First-principles data

cubic ZrW2(111)/cubic RuTe2(111) interface by r2SCAN+rVV10 => shortest film–substrate distance 2.67 Å, dipole potential step across the interface 0.377 eV
cubic YSe(100)/tetragonal Cu2S(101) interface by r2SCAN+rVV10 => shortest film–substrate distance 2.63 Å, dipole potential step across the interface -1.35 eV
cubic AuZn(110)/rhombohedral Bi2Te3(0001) interface, lattice match 2 by r2SCAN+rVV10 => shortest film–substrate distance 2.93 Å, dipole potential step across the interface 0.405 eV
Pnma Pd3B(001) on P43212 Cu2S(100) by r2SCAN+rVV10 => shortest film–substrate distance 1.84 Å, dipole potential step across the interface -0.0724 eV